Pb2Si4CGe5 (P3m1) / PET-OMat-S (machine-learned potential) / mean atomic volume: 22.1 Å3/atom
CdZn5S3Se3 (Cm) / Stillinger-Weber (force field) / mean atomic volume: 22.2 Å3/atom
CSi2O6 (C2) / SevenNet-l3i5 (machine-learned potential) / mean atomic volume: 10.8 Å3/atom
Ni-Al compound NiAl2 (Immm), -1.6% biaxial strain in the (001) plane / RPBE / mean atomic volume: 13.6 Å3/atom